Calculated properties

When the (111) Sc6Sn2N surface [Fm-3m] (10.3 Å slab) is calculated with HSE06 hybrid DFT, the work function φ is 3.8 eV. When the (11-20) surface of CrMo2CN2 [P-6m2] (5.6 Å film) is calculated with HSE06 hybrid DFT, the work function φ is 4.6 eV. When the (110) Hf2NiC surface [Cmcm] (16.4 Å slab) is calculated with r2SCAN meta-GGA, the work function φ is 3.4 eV. When the (100) TiPd7 surface [I4/mmm] (7.7 Å slab) is calculated with HSE06 hybrid DFT, the work function φ is 4.8 eV. We ran DFT (PBEsol) on the (100) surface of U2Ni2Sn [P4/mbm] (6.7 Å film) and found that its work function φ is 3.5 eV. We ran HISS on the (100) Sr4Sb2N surface [I4/mmm] (10.0 Å slab) and found that its work function φ is 4.0 eV. We ran r²SCAN+rVV10 on the (010) Hf2NbVN4 surface [Cm] (7.8 Å slab) and found that its work function φ is 3.7 eV. We ran DFT (PBEsol) on the (110) surface of ZrRuRhGa [F-43m] (11.0 Å film) and found that its work function φ is 4.3 eV. We ran r²SCAN+rVV10 on an ultrathin sheet of MnAsS4 [C2/m] (1-layer-thick film) and found that its work function φ is 5.7 eV. We ran HSE06 hybrid DFT on the (001) RuPS surface [P21/c] (8.1 Å slab) (remark: doubtful) and found that its work function φ is 5.1 eV. We ran r²SCAN+SOC on the (100) W3MoC4 surface [Imm2] (7.2 Å slab) and found that its work function φ is 4.6 eV. We ran v2-sregTM on the (0001) PdAu12In6 surface [R-3] (8.0 Å slab) and found that its work function φ is 4.5 eV. When the (100) CaPt2AlSi surface [P4/nmm] (8.3 Å slab) is calculated with optB88-vdW, the work function φ is 4.1 eV. We ran HISS on the (11-20) HfTa3C2As2 surface [P3m1] (5.0 Å slab) and found that its work function φ is 4.3 eV. When the (100) BaAu3Ge surface [I4mm] (11.9 Å slab) is calculated with HSE06 hybrid DFT, the work function φ is 3.8 eV. We ran WC on the (110) TaPt8 surface [I4/mmm] (17.7 Å slab) and found that its work function φ is 5.2 eV. We ran r2SCAN meta-GGA on the (010) Sc3AsTe2 surface [C2/c] (12.0 Å slab) and found that its work function φ is 3.4 eV. When the (110) V5Mo3 surface [P4/mmm] (6.4 Å slab) is calculated with r2SCAN meta-GGA, the work function φ is 4.8 eV. We ran HSEsol on a (110) slab of PdCuZnAl (about 11 Å thick, with tin in place of the outermost aluminum) and found that its work function φ is 4.6 eV. When the (001) Pt2Cu surface [Cmcm] (5.8 Å slab) is calculated with rMS-RPBEl, the work function φ is 5.3 eV. When the (100) surface of Y2Pd2In [P4/mbm] (3.8 Å film) is calculated with DFT (PBEsol), the work function φ is 3.2 eV. We ran vdW-DF-C09 on a (001) slab of Fe2Co (~12 Å slab cut parallel to the {110} planes of the cubic parent structure) and found that its work function φ is 4.8 eV. When the (001) W2Cr surface [Cmcm] (6.5 Å slab) is calculated with MS-PBEl, the work function φ is 4.8 eV. We ran HSE06 hybrid DFT on the (110) Fe5Co3PdNi surface [P4mm] (3.8 Å slab) and found that its work function φ is 4.7 eV.